Calculated properties

| Formula | System | Functional | Remark | Energy change on adsorption of the intact reactant (negative if bound) [eV] | E(separated products) − E(separated reactants) [eV] | Energy of the adsorbed products relative to the separated reactants [eV] |
|---|---|---|---|---|---|---|
| (101)-oriented α-cristobalite SiO₂ with 4.9 single surface silanol groups per square nanometer | etch step (*NH)Si(CH3)3 + H2O(g) → *NH2 + Si(CH3)3(OH)(g) (H2O breaking the last Si-N back bond), 1.63 nm² cell | HSE06-D3(BJ)//r2SCAN+rVV10 with a ωB97M-V cluster correction | not checked against measurements | -0.66 | 0.13 | -0.55 |